Simulation summary

We ran ωB97X-D3(BJ) on the transition state of the gas-phase protolysis Al(CH3)ClI + HI → AlClI2 + CH4 (singlet path) and found that its interatomic distance R(Al-C) of the cleaving bond is 2.01 Å, its Al-C Mayer bond order (breaking bond) is 0.89, its interatomic distance R(H-I) of the cleaving bond is 1.77 Å, its H-I Mayer bond order (breaking bond) is 0.63, its interatomic distance R(Al-I) of the incipient bond is 2.73 Å and its Mayer bond order between the bond-forming Al and I atoms is 0.56. We ran ωB97X-D3(BJ) on the protolytic elimination of CH₄ from Al(CH₃)₂F + HF to form Al(CH₃)F₂ in the gas phase and found that its d(Al-C) for the reacting bond of reactant 1 is 1.94 Å, its Mayer bond order of the first reactant's reacting aluminum–carbon bond is 1.09, its Hirshfeld stockholder charge of the first reactant's aluminum atom is 0.65 e, its d(H–F) of the reacting bond in the second reactant is 0.93 Å and its Mayer bond order (MBO) of the reactive H–F bond in the second reactant is 0.97. When the reactant complex (RC) of the protolysis Al(CH₃)₂Cl(g) + H₂O₂(g) → Al(CH₃)(OOH)Cl(g) + CH₄(g) (singlet) is calculated with ωB97X-D3(BJ), the interatomic distance R(Al-C) for the bond cleaved during the reaction is 1.95 Å, the Mayer bond order (MBO) of the Al–C bond cleaved during the reaction is 1.08, the interatomic distance R(H-O) for the bond cleaved during the reaction is 0.97 Å, the Mayer bond order (MBO) of the H–O bond cleaved during the reaction is 0.93, the r_Al–O (bond formed during the reaction) is 2.02 Å and the Mayer bond order of the Al–O bond formed in the reaction is 0.49. When the transition state of the gas-phase ligand exchange AlH(CH3CH(CH3)O)(CH3) + SiH4 → AlH2(CH3CH(CH3)O) + SiH3CH3 (singlet path) is calculated with ωB97X-D3(BJ), the interatomic distance R(Al-C) of the cleaving bond is 2.08 Å, the Al-C Mayer bond order (breaking bond) is 0.62, the interatomic distance R(Si-H) of the cleaving bond is 1.68 Å, the Si-H Mayer bond order (breaking bond) is 0.45, the interatomic distance R(Al-H) of the incipient bond is 1.67 Å and the Mayer bond order between the bond-forming Al and H atoms is 0.45. We ran ωB97X-D3(BJ) on the protolytic elimination of CH₄ from Al(CH₃)(OH)Cl + H₂O to form Al(OH)₂Cl in the gas phase and found that its d(Al-C) for the reacting bond of reactant 1 is 1.93 Å, its Mayer bond order of the first reactant's reacting aluminum–carbon bond is 1.13, its Hirshfeld stockholder charge of the first reactant's aluminum atom is 0.61 e, its d(H–O) of the reacting bond in the second reactant is 0.96 Å and its Mayer bond order (MBO) of the reactive H–O bond in the second reactant is 1.00. We ran ωB97X-D3(BJ) on an intermediate of the gas-phase ligand exchange Ru(CH3)Cp(CO)2 + Al(CH3)3 → Ru(CH3)2(CO)2 + Al(CH3)2Cp (singlet, with both the old and the new bonds) and found that its r_Al–C (bond formed during the reaction) is 2.05 Å and its Mayer bond order of the Al–C bond formed in the reaction is 0.98. We ran ωB97X-D3(BJ) on the bimolecular gas-phase exchange Rh(CH₃)F₅ + Al(CH₃)₃ → Rh(CH₃)₂F₄ + Al(CH₃)₂F and found that its d(Al–C) of the reacting bond in the second reactant is 1.96 Å, its Mayer bond order (MBO) of the reactive Al–C bond in the second reactant is 1.05 and its Hirshfeld charge on Al in the second reactant is 0.59 e. We ran ωB97X-D3(BJ) on the post-reactive complex in the gas-phase reaction of AlH(CH₃)₂ with H₂O₂ to give AlH(CH₃)(OOH) and CH₄ (singlet) and found that its interatomic distance R(Al-C) for the bond cleaved during the reaction is 2.97 Å, its Mayer bond order (MBO) of the Al–C bond cleaved during the reaction is 0.12, its interatomic distance R(H-O) for the bond cleaved during the reaction is 2.87 Å, its Mayer bond order (MBO) of the H–O bond cleaved during the reaction is 0.00, its r_Al–O (bond formed during the reaction) is 1.79 Å and its Mayer bond order of the Al–O bond formed in the reaction is 1.26. When the protolytic elimination of CH₄ from AlH(CH₃)(OH) + H₂O to form AlH(OH)₂ in the gas phase is calculated with ωB97X-D3(BJ), the d(Al-C) for the reacting bond of reactant 1 is 1.94 Å, the Mayer bond order of the first reactant's reacting aluminum–carbon bond is 1.09, the Hirshfeld stockholder charge of the first reactant's aluminum atom is 0.59 e, the d(H–O) of the reacting bond in the second reactant is 0.96 Å and the Mayer bond order (MBO) of the reactive H–O bond in the second reactant is 1.00. We ran ωB97X-D3(BJ) on the reactant complex of the gas-phase ligand exchange PtH2(CH3)Cp + AlH3 → PtH3Cp + AlH2(CH3) (singlet) and found that its r_Al–C (bond formed during the reaction) is 3.11 Å and its Mayer bond order of the Al–C bond formed in the reaction is 0.04.